DFT results

At the LAK on r2SCAN geometries level, an O vacancy holding one H (charge 0; with one electron trapped on metals) in a-InGaZnO (In:Ga:Zn = 5:1:6) (remark: not checked against measurements; a learned potential made the glass; such forms are almost never the stable ones; most sites may ionize in a larger cell; some sites aren't minima in HSE06) shows a σ of the entire EPR pattern (In, Ga and H hfs), avg. of 6 sites of 237.8 mT, an rms width of the whole ESR spectrum from In, Ga and H hyperfine splittings (smallest of 6 sites) of 36.4 mT, a largest overall EPR linewidth (standard deviation) from In, Ga and H hyperfine interactions across 6 sites of 504.7 mT and a site-to-site scatter (1σ, 6 sites) in the standard deviation of the entire EPR pattern arising from In, Ga and H hyperfine interactions of 176.0 mT.
At the r2SCAN-D4/SMD//B3LYP-D4 with 12 explicit outer waters level, the aqueous equilibrium [Mn(C3H4N2)(H2O)5]²⁺ ⇌ [Mn(C3H4N2)(OH)(H2O)4]⁺ + H⁺ (ligand, in any protonation state: imidazole) (remark: the same calculation in ωB97M-V/SMD missed its lab check; the method's mean absolute error on like measurements is 2.6 log units) shows an acid dissociation constant (pKa) at 25 °C of 5.0.
According to harmonic transition-state theory on r2SCAN+rVV10//rev-vdW-DF2, the reaction CpH* → (Cp)* + H* on Rh(111) precovered with 7.9 CO per nm² (supercell area of 1.01 nm²) (remark: the same calculation in rev-vdW-DF2 missed its lab check on clean surfaces' barriers; the slab's lower magnetic state isn't used) has a log10(k$_f$/s⁻¹) at 200 °C of 11.9, a log10(k$_f$/s⁻¹) at 300 °C of 12.1, a log10(k$_f$/s⁻¹) at 400 °C of 12.3 and a log10 of the reverse rate constant in s⁻¹ at 300 °C, per site at unit coverages of 5.9.
According to transition-state theory on ωB97M-V//r2SCAN+rVV10, the reaction [I]* + HfCl4 → Cl* + [I]HfCl3* at a full inhibitor layer of iodoethane (bound by EtI → C2H5* + I*; 1.7 per nm²), less one molecule per cell, on a-HfO$_2$ (6.7 OH/nm²) (supercell area 1.19 nm², p$_{gas}$ = 10 Pa) (remark: not checked against measurements; in the adsorbed product the ligand only bridges to the surface; one patch of a glass that a learned potential made; the product can fall back, so it assumes a further step that takes 1 s; with estimated vibrations) has a log10 of the site-normalized net reaction rate in s⁻¹ at 150 °C, with competing channels neglected of -13.8, a log10 of the site-normalized net reaction rate in s⁻¹ at 250 °C, with competing channels neglected of -8.7 and a log10 of the site-normalized net reaction rate in s⁻¹ at 350 °C, with competing channels neglected of -5.3.
According to LC-ωPBE-D3(BJ)/SMD//B3LYP-D4 with no outer waters and a literature proton hydration energy, the aqueous equilibrium [Pt(OH)5(H2O)]⁻ ⇌ [Pt(OH)6]²⁻ + H⁺ (remark: the same calculation in ωB97M-V/SMD missed its lab check; the method's mean absolute error on like measurements is 4.1 log units) has an acid dissociation constant (pKa) at 25 °C of 10.1.
At the r2SCAN on HSE06 geometries level, Cu on Zr's site in monoclinic ZrO2 in P21/c (charge 0, spin 1/2, about C1 symmetry, nucleus: Zr with 7 O at 2.04 to 2.27 Å, 4.74 Å from the atom with the most spin) shows a Voronoi spin population of the atom of 0.001 electrons.
According to r2SCAN-D4/SMD//B3LYP-D4, Si-N bond scission by aqueous H$_3$PO$_4$ in Si(OH)$_3$-NHSiH$_3$ (a model cluster for Si3N4) (associative pathway, 3 additional explicit waters, etchant concentration 1 mol/L) (remark: this method missed its lab check; the change with temperature is unreliable; ωB97M-V's Si-N barriers are far below those from measured etch rates) has a log10 of the Eyring rate constant per bond (s⁻¹) at 80 °C and 1 M etchant of 6.0 and a log10 of the Eyring rate constant per bond (s⁻¹) at 160 °C and 1 M etchant of 5.1.
According to DFT-LDA, titanium-doped o-HfO$_2$ (Pbcn), dopant content 9.38% of cation sites (zero stress, one Hf$_{29}$Ti$_3$O$_{64}$ special quasirandom structure (SQS)) (remark: not checked against measurements) has a ΔE relative to the polar Pca2_1 phase of 91.0 meV per formula unit.
According to optB88-vdW//rev-vdW-DF2, the surface reaction CH$_3$NCH$_2$* + O* ⟶ CH$_3$NCH* + OH* on the Mo(110) slab (remark: not checked against measurements) has a reaction energy relative to isolated adsorbed species, without coadsorbate interactions of 0.50 eV.
According to ωB97M(2)//PBE0-D3(BJ), the gas-phase reaction SiF3(NH2) → SiF3 + NH2 (remark: not checked against measurements) has a BDE at 298 K of 499.6 kJ/mol.
According to LC-ωPBE-D3(BJ)/SMD//B3LYP-D4 with no outer waters, the aqueous conversion of [In(NH3)(H2O)5]³⁺ (octahedral, singlet) to [In(NH3)(H2O)6]³⁺ (pentagonal bipyramidal, singlet) (mass-balanced with liquid-phase water) (remark: not checked against measurements) has a ΔG°(25 °C) of 25.6 kJ/mol.
According to CCSD(T)//ωB97X-D3(BJ), gaseous Rh(C2H4)2 (name: bis(ethylene)rhodium) (remark: not checked against measurements; a ground state's spin is unsure) has an AIE of 6.77 eV.
According to ωB97M-V//r2SCAN+rVV10, (cyclopentadienyl)tris(dimethylamido)hafnium adsorbed on a full inhibitor layer of butylamine (bound by BuNH2 → C4H11N*; 1.7 per nm²) on non-crystalline Si$_3$N$_4$ with 4.3 surface NH$_2$ and 4.3 surface NH per square nanometer (surface cell area 1.16 nm²) (remark: not checked against measurements; one patch of a glass that a learned potential made; the slab has a lower form) has a non-dissociative adsorption energy (negative if bound) of -1.25 eV.
At the LC-ωPBE-D3(BJ)/SMD//B3LYP-D4 level, the splitting of the Ge-Ge bond by HF under aqueous conditions in the GeH(OH)$_2$-GeH$_3$ cluster representing germanium (associative pathway, 3 additional explicit waters, etchant concentration 1 mol/L) (remark: this method missed its lab check; ωB97M-V's barriers for Ge and SiGe are far above those from measured etch rates) shows an overall free-energy barrier ΔG‡ (25 °C, largest climb from the reactants or any earlier minimum) of 159.9 kJ/mol and a log10 of the Eyring rate constant per bond (s⁻¹) at 25 °C and 1 M etchant of -15.2.
According to HSE, fluorine substituting for oxygen neighboring a hydrogen interstitial defect in sinoite (Si$_2$N$_2$O) (charge -1, spin 1/2, about Cs symmetry, nucleus: N with 3 Si at 1.71 to 1.81 Å, 1.81 Å from the atom with the most spin, mean of 2 alike) (remark: this charge is never the stable one) has an integrated p spin density inside the atomic PAW sphere of 0.011 electrons.
At the ωB97M-V//r2SCAN+rVV10 level, the reaction SiCl2(g) → SiCl2* (addition to dangling bonds; the Si atom bridges the two sites) at two neighbouring top atoms (bare Si and bare Si) on otherwise hydrogen-covered 4H-SiC(0001) (0.98 nm² supercell) (remark: not checked against measurements; its electronic state is in doubt) shows a reaction energy relative to the separated reactants of -3.03 eV.